Simulation summary

cubic Rb₂NaCrH₆ (#225) by r²SCAN => average electron effective mass 0.92 m_0
orthorhombic In₃SnBr₅ (#19) by r²SCAN+rVV10 => average electron effective mass 0.72 m_0
monoclinic zinc chromate (#14) by r²SCAN => average electron effective mass 3.50 m_0
tetragonal PdTiO₄ (#109) by r²SCAN => average electron effective mass 1.00 m_0
trigonal LiZnCrF₆ (#163) by r²SCAN+U => average electron effective mass 5.20 m_0
trigonal Cs₂NdGdS₄ (#164) by r²SCAN+rVV10 => average electron effective mass 0.59 m_0
monoclinic C₁₆H₁₆ (#14) by r²SCAN+rVV10 => average electron effective mass 2.00 m_0
Cu3V2O9(O2) (C2/m) by r²SCAN => average electron effective mass 2.30 m_0
NaOsCl6 (R-3) by r²SCAN+rVV10 => average electron effective mass 3.70 m_0
monoclinic Sr₂SiF₈ (#12) by r²SCAN => average electron effective mass 0.58 m_0
monoclinic LaTaN₃ (#12) by r²SCAN => average electron effective mass 0.65 m_0
monoclinic C₁₅H₁₆Cl₄S₂Sn (#15) by r²SCAN+rVV10 => average electron effective mass 1.20 m_0
triclinic MoH₂Br₆ (#2) by r²SCAN+U+rVV10 => average electron effective mass 1.50 m_0
rhombohedral Li₆WO₆ (#148) by r²SCAN => average electron effective mass 2.10 m_0
tetragonal Zn₂PdO₄ (#91) by r²SCAN => average electron effective mass 1.30 m_0
Y3O3S (R-3) by r²SCAN => average electron effective mass 0.63 m_0
tetragonal SrLaFeO₄ (#107) by r²SCAN+U => average electron effective mass 8.50 m_0
Na2CuFeO4 (P2/m) by r²SCAN+U => average electron effective mass 1.40 m_0
orthorhombic LiCaN (#62) by r²SCAN => average electron effective mass 0.33 m_0
monoclinic CsTl₂OsCl₈ (#10) by r²SCAN+rVV10 => average electron effective mass 4.30 m_0
double perovskite Cs₂NaScBr₆ by r²SCAN+rVV10 => average electron effective mass 3.50 m_0
rhombohedral Rb₄ScPu₃Se₈ (#166) by r²SCAN+rVV10 => average electron effective mass 11.00 m_0
SnO (P212121) by r²SCAN => average electron effective mass 0.39 m_0
triclinic C₁₃H₁₂F₃N₅ (#2) by r²SCAN+rVV10 => average electron effective mass 5.60 m_0
rhombohedral Bi₆AtO₁₂ (#148) by r²SCAN+rVV10 => average electron effective mass 5.40 m_0
TeO2 (C2) by r²SCAN => average electron effective mass 0.87 m_0
Ca3As2 (P-3m1) by r²SCAN+rVV10 => average electron effective mass 0.79 m_0
Cs2Ag2SrBr6 (C2/m) by r²SCAN+rVV10 => average electron effective mass 0.40 m_0
α-europium(II) metaborate by r²SCAN => average electron effective mass 0.50 m_0
monoclinic NiAuF₅ (#15) by r²SCAN+U => average electron effective mass 18.00 m_0
trigonal BaCdCoF₆ (#163) by r²SCAN+U => average electron effective mass 0.58 m_0
monoclinic AcCoSbO₆ (#5) by r²SCAN+U => average electron effective mass 24.00 m_0